- amorphous indium gallium zinc oxide with an atomic ratio of In:Ga:Zn = 2:1:2, O atom (bonded to 2 In and 2 Zn at 1.95 to 2.23 Å), pristine structure from quench run 3: r²SCAN (remark: such values missed their lab check; a learned potential made the glass) quadrupole coupling C_Q of ¹⁷O 1.95 MHz, field-gradient asymmetry η 0.79
- amorphous indium gallium zinc oxide with an atomic ratio of In:Ga:Zn = 2:1:1, O atom (of a hydroxyl; neighbours Zn at 1.97 Å (which has 4 O), Zn at 2.02 Å (4 O), In at 2.24 Å (6 O); H at 1.006 Å; 1.01 Å from the defect) at interstitial H (charge +1; as a hydroxyl; nearest metals Zn at 2.2 Å, Ga at 2.4 Å, Zn at 2.4 Å, In at 2.6 Å and In at 2.8 Å): r²SCAN (remark: such values missed their lab check; a learned potential made the glass) quadrupole coupling C_Q of ¹⁷O -3.68 MHz, field-gradient asymmetry η 0.56